Relaxed structures from a DFT study of N on Ge's site at the 90° Shockley partial in Ge (Fd-3m)

They can include metastable forms and reference structures, such as a clean host or a free molecule. Learned potentials proposed many of the starting structures, and made any amorphous part.

The defect in the dipole's cell (Ge575N, net moment 1 μB), relaxed in r2SCAN:
576
Lattice="19.6782 -19.7375 0.0104 21.9969 19.7375 -0.0297 0 0 16.0607" pbc="T T T"
Ge 20.504 -16.853 0.014
Ge 22.785 -16.015 0.014
Ge 15.735 -13.566 0.01
Ge 22.696 -13.557 0.01
Ge 18.054 -12.735 0.012
Ge 24.975 -12.69 0.01
Ge 11.008 -10.302 0.013
Ge 18.025 -10.267 0.008
Ge 24.95 -10.248 0.008
Ge 20.349 -9.447 0.006
Ge 20.379 -6.984 0.007
Ge 27.279 -6.994 0.003
Ge 15.733 -6.156 0.001
Ge 22.705 -6.161 0.003
Ge 8.612 -6.144 0.007
Ge 29.629 -3.768 0.006
Ge 15.838 -3.685 0
Ge 3.821 -2.876 0.019
Ge 18.214 -2.877 -0.005
Ge 18.524 -0.424 0.005
Ge 1.123 0.417 0.03
Ge 35.523 2.813 -0.002
Ge 7.672 2.924 -0.005
Ge 21.152 2.871 -0.004
Ge 14.355 3.028 0.017
Ge 30.626 3.555 0.016
Ge 23.501 3.699 -0.01
Ge 37.825 3.704 -0.008
Ge 16.661 3.766 0.002
Ge 30.652 6.067 0.002
Ge 16.721 6.202 0.008
Ge 23.61 6.161 -0.006
Ge 32.997 6.926 -0.015
Ge 19.026 7.007 -0.002
Ge 25.953 6.969 -0.008
Ge 25.983 9.44 -0.006
Ge 12.158 9.473 -0.004
Ge 19.047 9.455 0.005
Ge 14.464 10.245 0.036
Ge 21.35 10.282 -0.008
Ge 28.316 10.257 0.005
Ge 21.313 12.74 -0.008
Ge 28.289 12.737 -0.007
Ge 16.728 13.506 -0.004
Ge 23.617 13.565 -0.013
Ge 23.513 16.026 -0.016
Ge 18.868 16.832 -0.023
Ge 29.591 -6.205 0.063
Ge 3.491 -0.411 0.08
Ge 7.948 0.454 0.071
Ge 14.452 12.672 0.085
Ge 31.933 -3.018 0.181
Ge 13.924 0.649 0.273
Ge 32.48 -0.669 0.671
Ge 11.603 0.656 1.304
Ge 34.787 -0.638 1.72
Ge 11.041 3.009 1.842
Ge 12.199 -6.081 1.942
Ge 12.235 -3.574 1.873
Ge 28.811 -0.46 1.935
Ge 24.346 0.398 1.919
Ge 8.715 7.069 1.943
Ge 17.044 -16.855 2.019
Ge 19.338 -16.014 2.023
Ge 19.234 -13.557 2.017
Ge 26.124 -13.525 2.002
Ge 14.506 -12.796 2.016
Ge 21.537 -12.73 2.015
Ge 14.504 -10.298 2.008
Ge 21.504 -10.273 2.012
Ge 28.378 -10.248 1.992
Ge 16.843 -9.461 2.018
Ge 30.693 -9.5 2.021
Ge 9.84 -9.441 2.022
Ge 23.808 -9.438 2.015
Ge 30.69 -7.088 2.049
Ge 16.878 -6.98 2.02
Ge 23.839 -6.987 2.011
Ge 9.844 -6.928 2.01
Ge 19.225 -6.168 2.015
Ge 26.149 -6.172 2.007
Ge 5.024 -3.688 2.035
Ge 19.353 -3.701 2.003
Ge 26.247 -3.719 1.989
Ge 35.222 -3.023 2.02
Ge 21.715 -2.878 1.976
Ge 28.553 -2.917 2.011
Ge 7.349 -2.825 2.043
Ge 14.681 -2.809 1.986
Ge 21.975 -0.421 1.977
Ge 17.494 0.426 2.035
Ge 39.359 0.417 1.982
Ge 4.262 2.888 2.015
Ge 17.718 2.882 2.014
Ge 24.663 2.851 1.979
Ge 34.173 3.526 1.995
Ge 27.063 3.618 1.959
Ge 20.04 3.706 2.007
Ge 6.507 3.771 1.982
Ge 13.269 3.907 1.999
Ge 34.161 6.049 1.989
Ge 27.134 6.108 1.979
Ge 20.144 6.164 2.007
Ge 13.296 6.313 2.016
Ge 29.494 6.908 2.026
Ge 15.61 7.031 2.02
Ge 22.465 6.994 2
Ge 29.509 9.417 2.008
Ge 15.615 9.455 2.038
Ge 22.497 9.457 2.004
Ge 17.904 10.28 2.014
Ge 24.82 10.279 1.998
Ge 17.87 12.724 2.017
Ge 24.792 12.747 1.999
Ge 20.154 13.556 2.004
Ge 27.113 13.58 2.001
Ge 20.034 16.006 1.988
Ge 22.315 16.846 1.989
Ge 22.009 19.309 1.999
Ge 32.977 -6.292 2.122
Ge 15.177 -0.375 2.086
Ge 4.665 0.436 2.088
Ge 31.713 2.751 2.101
Ge 32.966 -3.871 2.189
Ge 7.081 -0.352 2.196
Ge 31.104 0.342 2.399
Ge 11.74 -0.35 3.608
Ge 35.755 0.349 3.823
Ge 11.13 -2.761 3.908
Ge 38.169 -0.44 3.934
Ge 27.664 0.381 3.911
Ge 9.885 3.859 3.865
Ge 9.872 6.282 3.928
Ge 20.51 -16.85 4.031
Ge 22.789 -16.008 4.032
Ge 15.728 -13.584 4.019
Ge 22.69 -13.557 4.024
Ge 18.048 -12.749 4.022
Ge 24.977 -12.726 4.019
Ge 11.009 -10.305 4.025
Ge 18.023 -10.282 4.02
Ge 24.94 -10.282 4.018
Ge 20.345 -9.458 4.019
Ge 27.232 -9.464 4.005
Ge 13.337 -9.428 4.007
Ge 20.381 -6.996 4.017
Ge 27.235 -7.038 4.017
Ge 13.354 -6.922 3.984
Ge 29.545 -6.308 4.039
Ge 22.701 -6.165 4.016
Ge 8.682 -6.056 4.029
Ge 15.718 -6.127 4.025
Ge 29.572 -3.906 3.999
Ge 22.806 -3.708 3.999
Ge 15.801 -3.644 4.027
Ge 8.667 -3.532 4.022
Ge 3.784 -2.888 4.033
Ge 18.204 -2.863 4.017
Ge 25.124 -2.883 3.986
Ge 3.47 -0.422 4.036
Ge 25.352 -0.428 3.97
Ge 1.142 0.424 4.01
Ge 20.88 0.414 4.023
Ge 28.166 2.81 4.018
Ge 35.487 2.82 3.977
Ge 14.288 2.925 3.989
Ge 21.169 2.869 4.006
Ge 7.62 3.021 4.016
Ge 16.606 3.712 4.019
Ge 23.519 3.694 3.989
Ge 37.809 3.683 3.988
Ge 16.697 6.164 4.026
Ge 23.624 6.162 3.998
Ge 33 6.921 4.007
Ge 19.007 6.985 4.015
Ge 25.972 6.969 3.987
Ge 12.159 7.076 4.026
Ge 19.033 9.438 4.019
Ge 12.154 9.492 4.043
Ge 26.004 9.453 3.996
Ge 21.338 10.271 4.014
Ge 28.343 10.288 4.008
Ge 21.304 12.729 4.014
Ge 28.337 12.788 4.002
Ge 16.72 13.521 4.035
Ge 23.606 13.553 4.007
Ge 23.482 16.01 4.004
Ge 18.896 16.847 4.004
Ge 36.333 -3.775 4.056
Ge 18.507 -0.409 4.08
Ge 14.033 0.459 4.066
Ge 30.611 3.568 4.136
Ge 30.647 6.073 4.072
Ge 14.468 10.239 4.053
Ge 14.454 12.658 4.091
Ge 31.797 -3.013 4.191
Ge 8.048 0.632 4.301
Ge 31.237 -0.658 4.704
Ge 10.359 0.646 5.344
Ge 28.915 -0.644 5.722
Ge 34.888 -0.456 5.947
Ge 39.343 0.408 5.942
Ge 10.92 2.99 5.875
Ge 17.015 -16.865 6.032
Ge 19.318 -16.027 6.036
Ge 19.224 -13.567 6.034
Ge 26.122 -13.506 6.042
Ge 14.554 -12.742 6.026
Ge 21.528 -12.74 6.034
Ge 14.53 -10.262 6.013
Ge 21.494 -10.283 6.031
Ge 28.384 -10.251 6.01
Ge 23.797 -9.454 6.024
Ge 9.839 -9.445 6.034
Ge 16.864 -9.444 6.026
Ge 16.896 -6.974 6.022
Ge 23.819 -7.007 6.026
Ge 9.845 -6.938 6.032
Ge 19.24 -6.165 6.024
Ge 26.124 -6.202 6.023
Ge 12.193 -6.089 6.008
Ge 26.18 -3.766 6
Ge 5.01 -3.71 6.027
Ge 19.352 -3.704 6.019
Ge 12.225 -3.584 5.982
Ge 28.474 -3.016 5.966
Ge 21.702 -2.873 6.015
Ge 35.158 -2.923 6.037
Ge 7.313 -2.821 6.019
Ge 21.989 -0.421 6.025
Ge 24.323 0.424 6.001
Ge 4.269 2.903 6.029
Ge 17.707 2.873 6.027
Ge 24.637 2.875 6.011
Ge 20.04 3.696 6.013
Ge 27.01 3.683 6.005
Ge 34.315 3.661 6.023
Ge 6.519 3.797 6.045
Ge 13.226 3.764 6.01
Ge 34.232 6.138 6.011
Ge 13.257 6.215 6.031
Ge 20.145 6.158 6.018
Ge 27.112 6.153 6.012
Ge 15.573 6.989 6.036
Ge 22.47 6.98 6.01
Ge 29.469 6.955 6.048
Ge 8.731 7.054 5.963
Ge 22.5 9.444 6.015
Ge 29.5 9.446 6.026
Ge 17.891 10.251 6.03
Ge 24.823 10.26 6.009
Ge 17.866 12.694 6.03
Ge 24.789 12.73 6.009
Ge 20.144 13.557 6.02
Ge 27.107 13.56 6.01
Ge 20.028 16.014 6.03
Ge 22.316 16.851 6.019
Ge 22.031 19.319 5.983
Ge 30.681 -9.45 6.056
Ge 30.677 -7.032 6.075
Ge 32.978 -6.273 6.098
Ge 14.641 -2.811 6.062
Ge 6.801 -0.381 6.13
Ge 4.497 0.434 6.067
Ge 17.324 0.429 6.091
Ge 31.991 2.795 6.128
Ge 15.591 9.426 6.058
Ge 32.947 -3.854 6.151
Ge 14.896 -0.341 6.201
Ge 32.609 0.382 6.42
Ge 10.227 -0.386 7.621
Ge 27.949 0.341 7.822
Ge 10.852 -2.8 7.914
Ge 25.526 -0.428 7.944
Ge 36.033 0.374 7.923
Ge 9.889 3.855 7.916
Ge 20.505 -16.851 8.045
Ge 22.786 -16.012 8.044
Ge 15.736 -13.564 8.041
Ge 22.698 -13.553 8.041
Ge 18.055 -12.734 8.044
Ge 24.976 -12.684 8.04
Ge 11.01 -10.298 8.044
Ge 18.026 -10.266 8.04
Ge 24.952 -10.241 8.036
Ge 13.346 -9.454 8.022
Ge 20.35 -9.445 8.04
Ge 27.251 -9.417 8.016
Ge 13.379 -6.964 7.999
Ge 20.383 -6.983 8.039
Ge 27.277 -6.977 8.034
Ge 15.734 -6.156 8.03
Ge 22.71 -6.158 8.037
Ge 8.613 -6.144 8.038
Ge 8.527 -3.666 8.026
Ge 15.839 -3.686 8.03
Ge 22.825 -3.698 8.028
Ge 29.576 -3.709 8.036
Ge 18.214 -2.878 8.028
Ge 25.164 -2.869 8.015
Ge 18.524 -0.425 8.035
Ge 38.336 -0.436 7.987
Ge 20.858 0.417 8.011
Ge 28.215 2.809 7.971
Ge 35.524 2.814 8.033
Ge 7.673 2.927 8.028
Ge 21.154 2.87 8.026
Ge 14.357 3.026 8.05
Ge 23.502 3.699 8.022
Ge 37.825 3.706 8.025
Ge 16.662 3.765 8.033
Ge 30.654 6.079 8.041
Ge 16.722 6.201 8.041
Ge 23.611 6.161 8.024
Ge 9.863 6.279 7.975
Ge 33 6.933 8.016
Ge 19.028 7.006 8.029
Ge 25.954 6.968 8.025
Ge 12.149 7.087 8.037
Ge 25.984 9.439 8.025
Ge 19.048 9.454 8.035
Ge 21.351 10.281 8.024
Ge 28.317 10.257 8.036
Ge 21.313 12.739 8.025
Ge 28.29 12.737 8.024
Ge 16.713 13.515 8.028
Ge 23.618 13.563 8.019
Ge 23.516 16.025 8.02
Ge 18.844 16.831 8.04
Ge 29.575 -6.15 8.064
Ge 36.252 -3.789 8.059
Ge 3.823 -2.875 8.051
Ge 3.492 -0.41 8.112
Ge 1.125 0.418 8.061
Ge 7.949 0.456 8.103
Ge 30.628 3.572 8.066
Ge 12.134 9.523 8.069
Ge 14.454 10.255 8.065
Ge 14.435 12.681 8.092
Ge 31.896 -2.996 8.179
Ge 13.925 0.647 8.304
Ge 32.478 -0.657 8.691
Ge 11.604 0.655 9.334
Ge 34.775 -0.628 9.751
Ge 12.235 -3.575 9.904
Ge 11.042 3.008 9.873
Ge 19.239 -13.552 10.049
Ge 26.129 -13.51 10.034
Ge 14.504 -12.796 10.047
Ge 21.542 -12.723 10.047
Ge 14.503 -10.298 10.039
Ge 21.513 -10.266 10.045
Ge 28.378 -10.222 10.024
Ge 16.842 -9.462 10.049
Ge 23.818 -9.425 10.047
Ge 23.85 -6.976 10.046
Ge 9.845 -6.928 10.041
Ge 19.223 -6.169 10.046
Ge 12.199 -6.082 9.972
Ge 26.158 -6.141 10.041
Ge 19.337 -3.701 10.046
Ge 26.29 -3.697 10.025
Ge 21.689 -2.876 10.031
Ge 14.682 -2.813 10.015
Ge 28.806 -0.464 9.959
Ge 21.969 -0.421 10.011
Ge 24.34 0.402 9.955
Ge 39.364 0.422 10.016
Ge 4.267 2.896 10.045
Ge 17.72 2.881 10.044
Ge 24.66 2.855 10.016
Ge 34.172 3.524 10.029
Ge 27.057 3.632 10.009
Ge 20.042 3.705 10.037
Ge 6.511 3.782 10.013
Ge 13.27 3.908 10.029
Ge 34.16 6.048 10.02
Ge 27.131 6.117 10.021
Ge 20.147 6.162 10.036
Ge 13.296 6.315 10.048
Ge 15.609 7.037 10.049
Ge 22.467 6.993 10.031
Ge 8.719 7.089 9.977
Ge 29.509 9.421 10.041
Ge 22.5 9.455 10.034
Ge 17.903 10.281 10.043
Ge 24.822 10.277 10.03
Ge 17.862 12.724 10.044
Ge 24.795 12.746 10.03
Ge 20.148 13.556 10.034
Ge 27.115 13.58 10.032
Ge 20.039 16.007 10.025
Ge 22.319 16.85 10.023
Ge 22.014 19.315 10.033
Ge 17.048 -16.851 10.051
Ge 19.342 -16.009 10.054
Ge 9.84 -9.44 10.053
Ge 30.655 -9.38 10.093
Ge 16.877 -6.981 10.05
Ge 30.64 -6.921 10.131
Ge 32.972 -6.293 10.133
Ge 5.03 -3.687 10.064
Ge 35.101 -3.024 10.099
Ge 28.621 -2.926 10.123
Ge 7.353 -2.824 10.072
Ge 15.178 -0.38 10.114
Ge 4.668 0.441 10.118
Ge 17.494 0.424 10.066
Ge 31.716 2.735 10.144
Ge 29.492 6.914 10.063
Ge 15.611 9.464 10.065
Ge 32.802 -3.889 10.244
Ge 7.083 -0.351 10.227
Ge 31.096 0.319 10.429
Ge 11.741 -0.352 11.638
Ge 11.131 -2.762 11.939
Ge 27.659 0.36 11.935
Ge 35.75 0.352 11.851
Ge 9.887 3.862 11.893
Ge 15.727 -13.584 12.049
Ge 13.335 -9.431 12.038
Ge 27.29 -9.371 12.036
Ge 20.379 -6.996 12.047
Ge 13.352 -6.924 12.015
Ge 22.699 -6.165 12.046
Ge 22.817 -3.71 12.036
Ge 25.145 -2.896 12.014
Ge 25.347 -0.438 11.999
Ge 38.165 -0.436 11.962
Ge 1.149 0.434 12.04
Ge 35.489 2.821 12.009
Ge 14.292 2.916 12.013
Ge 21.167 2.87 12.039
Ge 7.621 3.023 12.046
Ge 16.607 3.713 12.047
Ge 23.516 3.696 12.024
Ge 37.81 3.685 12.018
Ge 23.623 6.164 12.032
Ge 9.872 6.286 11.956
Ge 32.997 6.917 12.038
Ge 19.009 6.984 12.042
Ge 25.97 6.973 12.026
Ge 12.155 7.09 12.047
Ge 19.037 9.435 12.044
Ge 26.003 9.455 12.031
Ge 21.34 10.27 12.042
Ge 28.342 10.291 12.04
Ge 21.304 12.728 12.04
Ge 28.338 12.79 12.034
Ge 23.606 13.554 12.035
Ge 23.495 16.012 12.029
Ge 18.878 16.849 12.025
Ge 20.522 -16.837 12.061
Ge 22.802 -15.99 12.062
Ge 22.71 -13.532 12.054
Ge 18.048 -12.748 12.053
Ge 25.001 -12.683 12.05
Ge 11.007 -10.308 12.056
Ge 18.023 -10.281 12.051
Ge 24.984 -10.224 12.05
Ge 20.346 -9.458 12.05
Ge 27.31 -6.908 12.059
Ge 8.682 -6.056 12.059
Ge 15.715 -6.129 12.056
Ge 36.31 -3.779 12.076
Ge 15.794 -3.646 12.062
Ge 8.668 -3.532 12.053
Ge 3.793 -2.885 12.06
Ge 18.192 -2.863 12.055
Ge 3.474 -0.419 12.066
Ge 18.504 -0.409 12.113
Ge 20.877 0.416 12.056
Ge 14.035 0.453 12.093
Ge 28.165 2.792 12.057
Ge 30.645 6.068 12.104
Ge 16.699 6.166 12.053
Ge 12.147 9.513 12.06
Ge 14.466 10.248 12.08
Ge 14.443 12.668 12.12
Ge 16.713 13.519 12.063
Ge 29.602 -5.965 12.197
Ge 30.606 3.558 12.168
Ge 31.481 -3.209 12.297
Ge 8.049 0.634 12.33
N 29.732 -4.049 12.466
Ge 31.178 -0.756 12.712
Ge 10.359 0.646 13.372
Ge 28.899 -0.754 13.702
Ge 28.673 -3.21 13.863
Ge 10.921 2.988 13.902
Ge 14.525 -10.269 14.043
Ge 28.389 -10.242 14.037
Ge 12.192 -6.09 14.039
Ge 26.284 -3.815 13.97
Ge 19.353 -3.705 14.05
Ge 12.221 -3.586 14.014
Ge 21.704 -2.875 14.042
Ge 35.126 -2.929 14.04
Ge 7.314 -2.82 14.049
Ge 34.879 -0.464 13.97
Ge 24.323 0.417 14.03
Ge 39.343 0.41 13.968
Ge 24.635 2.87 14.042
Ge 20.038 3.698 14.045
Ge 27.009 3.673 14.037
Ge 13.23 3.754 14.028
Ge 27.113 6.146 14.045
Ge 34.223 6.123 14.042
Ge 13.263 6.202 14.039
Ge 20.143 6.16 14.049
Ge 22.468 6.982 14.042
Ge 8.732 7.061 13.988
Ge 22.499 9.445 14.045
Ge 24.822 10.263 14.041
Ge 24.788 12.732 14.039
Ge 20.145 13.557 14.045
Ge 27.107 13.561 14.04
Ge 20.041 16.015 14.037
Ge 22.325 16.854 14.036
Ge 22.033 19.323 14.008
Ge 17.018 -16.864 14.06
Ge 19.321 -16.027 14.066
Ge 19.225 -13.567 14.064
Ge 26.126 -13.499 14.071
Ge 14.547 -12.751 14.056
Ge 21.53 -12.741 14.063
Ge 21.495 -10.286 14.06
Ge 23.799 -9.459 14.055
Ge 9.837 -9.447 14.065
Ge 16.859 -9.448 14.055
Ge 30.682 -9.442 14.073
Ge 16.892 -6.977 14.052
Ge 23.805 -7.018 14.057
Ge 30.695 -7.018 14.117
Ge 9.844 -6.939 14.063
Ge 19.235 -6.167 14.053
Ge 26.108 -6.228 14.058
Ge 5.011 -3.709 14.057
Ge 14.635 -2.811 14.096
Ge 21.989 -0.422 14.056
Ge 4.499 0.437 14.097
Ge 17.323 0.43 14.122
Ge 31.982 2.746 14.142
Ge 4.272 2.906 14.059
Ge 17.706 2.875 14.057
Ge 34.302 3.64 14.05
Ge 6.521 3.802 14.073
Ge 15.574 6.991 14.061
Ge 29.467 6.953 14.077
Ge 15.594 9.429 14.082
Ge 29.498 9.445 14.056
Ge 17.896 10.247 14.054
Ge 17.868 12.689 14.053
Ge 32.999 -6.285 14.157
Ge 32.907 -3.871 14.175
Ge 6.802 -0.38 14.159
Ge 14.895 -0.342 14.232
Ge 32.577 0.308 14.422
Ge 10.227 -0.385 15.651
Ge 27.956 0.273 15.832
Ge 10.85 -2.799 15.946
Ge 36.025 0.373 15.946
Ge 9.888 3.85 15.942
Ge 27.252 -9.431 16.048
Ge 13.378 -6.966 16.03
Ge 36.29 -3.799 16.034
Ge 22.866 -3.703 16.027
Ge 25.228 -2.892 15.993
Ge 25.529 -0.445 15.968
Ge 38.331 -0.437 16.01
Ge 20.859 0.418 16.041
Ge 28.22 2.763 15.979
Ge 9.864 6.274 15.998
Ge 12.161 7.051 16.043
Ge 13.345 -9.456 16.053
Ge 8.525 -3.666 16.058
